PBEsol + Boltzmann transport with a constant relaxation time gives Y2Cu2In (P4/mbm) (r2SCAN lattice parameters and atomic positions) (remark: the same calculation in r2SCAN missed its lab check on Hall coefficients for a constant mean free path) an ordinary weak-field Hall coefficient at 295 K (negative if electron-like) (field along a) of 0.341 ×10⁻¹⁰ m³/C, an ordinary weak-field Hall coefficient at 295 K (negative if electron-like) (field along c) of 1.71 ×10⁻¹⁰ m³/C and an ordinary weak-field Hall coefficient at 295 K (negative if electron-like) (averaged over directions) of 0.798 ×10⁻¹⁰ m³/C.